DFT results

Within r2SCAN+rVV10, a coherent, periodic (110) multilayer of perovskite-phase SrTiO3 and SrZrO3 (1 and 3 cation planes in turn, stress-free, space group P21) (remark: not checked against measurements) is found to have an effective coordination number of Ti of 5.2, a largest displacement of Ti from its ideal site of 0.18 Å, a mean bond length of Zr of 2.089 Å, a shortest bond of Zr of 2.072 Å, an effective coordination number of Zr of 6 and a largest displacement of Zr from its ideal site of 0.06 Å.
Within r2SCAN+rVV10, a coherent, periodic (001) multilayer of perovskite-phase BaTiO3 and BaZrO3 (3 and 1 cation planes in turn, stress-free, space group Pmc21) (remark: not checked against measurements) is found to have an effective coordination number of Ti of 4.6, a largest displacement of Ti from its ideal site of 0.24 Å, a mean bond length of Zr of 2.077 Å, a shortest bond of Zr of 2.048 Å, an effective coordination number of Zr of 5.9 and a largest displacement of Zr from its ideal site of 0.06 Å.